compound	space group	case	theory	formation energy [eV]
W2N	P63/mmc, hexagonal	neutral point defect V_{W}, tungsten-rich, 24 atoms/cell	PET-OMat-S (machine-learned potential)	2.71
Ti2Pd3Ag	P4/mmm	neutral Pd vacancy (next to 4 Ag, 4 Pd and 4 Ti), 24-atom cell, from the pure elements	PBEsol	1.98